Calculated properties

tetragonal SiO₂ [I4₁/amd, no. 141]
functional: SevenNet-l3i5 (machine-learned potential)
energy relative to the P43212 phase: 265.8 meV atom⁻¹

R8 Ge
functional: GGA-PBEsol
remark: doubtful: it includes the strain energy of another functional's geometry
energy relative to the P43212 phase: 0.52 meV atom⁻¹